formula  space group  method  average volume per atom [Å³ per atom]
hexagonal Sc3IrAl3Ge2  P-62m  r2SCAN  17
tetragonal Cu2InAlSe4  I-4  r2SCAN  23